Simulation summary

Within B3LYP-D4/C-PCM, H₃PO₄-induced Si–C bond scission in Si(OH)₂F–CH₃ (low-k OSG cluster model) in water (with 3 extra explicit water molecules and 1 M etchant, via an associative route) (remark: this method missed its lab check) is found to have a rise in G at 25 °C evaluated between the same two points as the ωB97M-V barrier of 173.0 kJ mol⁻¹.
Within B3LYP-D4/C-PCM, the aqueous cleavage of the Cd-Te bond of Cd(OH)(H2O)2-TeH (a cluster model of CdTe) by HF (3 further explicit waters, etchant at 1 mol/L, a path on which the metal first binds the new group) (remark: this method missed its lab check; the metal has fewer neighbors than in many solids, so may react far more easily than its film; the metal may hold too few waters; ωB97M-V's barriers on metals are below measured ones) is found to have a rise in G at 25 °C evaluated between the same two points as the ωB97M-V barrier of 77.3 kJ mol⁻¹.
Within B3LYP-D4/C-PCM, the aqueous cleavage of the Ge-O bond of Ge(OH)3-OH by water (3 further explicit waters, in pure water, associative path) (remark: this method missed its lab check) is found to have a rise in G at 25 °C evaluated between the same two points as the ωB97M-V barrier of 55.1 kJ mol⁻¹.
the Si–Si oxidation reaction between the ClO⁻ anion and the SiHF₂–SiH₃ molecular cluster model of silicon in water (3 extra explicit H2O, [etchant] = 1 M, multistep oxidation pathway) was studied in B3LYP-D4/C-PCM (remark: this method missed its lab check; another path, with a much lower barrier, may be taken instead; a deeper minimum may come first, from which it would be higher; rough, as its top isn't a saddle; only the oxidant's O transfer was searched, and its Cl transfer may be much faster), where its rise in G at 25 °C evaluated between the same two points as the ωB97M-V barrier equals 37.5 kJ mol⁻¹.
the cleavage of the Ge–Si bond by aqueous F⁻ in the Ge(SiH₃)(OH)F-SiH₃ cluster model of SiGe (with 3 extra explicit water molecules and 1 M etchant, via an associative route) was studied in B3LYP-D4/C-PCM (remark: this method missed its lab check; B3LYP-D4 and ωB97M-V disagree, so the saddle may be misplaced; ωB97M-V's barriers for Ge and SiGe are far above those from measured etch rates), where its rise in G at 25 °C evaluated between the same two points as the ωB97M-V barrier equals 159.6 kJ mol⁻¹.
the cleavage of the Si–N bond in the cluster model Si(OSiH₃)₂(NH₂)–NHSiH₃ of silicon oxynitride by HF with H₃PO₄ in water (explicit solvation by 3 extra waters, 1 molar etchant in preassociated form, associative channel) was studied in B3LYP-D4/C-PCM (remark: this method missed its lab check; probably overstates the barrier, as another protonated group would leave first; ωB97M-V's Si-N barriers are far below those from measured etch rates), where its rise in G at 25 °C evaluated between the same two points as the ωB97M-V barrier equals 60.3 kJ mol⁻¹.
the aqueous oxidation of the Si-Si bond of SiF3-SiH(SiH3)2 (a cluster model of silicon) by HO2⁻ (3 further explicit waters, etchant at 1 mol/L, multistep oxidation) was studied in B3LYP-D4/C-PCM (remark: this method missed its lab check; another path, with a much lower barrier, may be taken instead), where its rise in G at 25 °C evaluated between the same two points as the ωB97M-V barrier equals 25.7 kJ mol⁻¹.
the edge-site Si(OH)F-Si bond of a Si10 cluster model of H-terminated Si(100), oxidized in water by a H₂O₂ + HCl mixture (3 additional explicit water molecules, 1 M preassociated etchant, stepwise oxidation) was studied in B3LYP-D4/C-PCM (remark: this method missed its lab check), where its rise in G at 25 °C evaluated between the same two points as the ωB97M-V barrier equals 65.1 kJ mol⁻¹.
Within B3LYP-D4/C-PCM, the cleavage of the Al–N bond by HCl in water for the AlCl₂(H₂O)-NHAl(OH)₂(H₂O) cluster model of AlN (route starting with metal binding of the new group, in 1 M pre-associated etchant with 3 extra explicit solvent waters) (remark: this method missed its lab check; a structure keeps a stray imaginary mode; the metal has fewer neighbors than in many solids, so may react far more easily than its film; the metal may hold too few waters; ωB97M-V's barriers on metals are below measured ones; forms with a further bridge, which can be much lower, were left out) is found to have a rise in G at 25 °C evaluated between the same two points as the ωB97M-V barrier of 81.2 kJ mol⁻¹.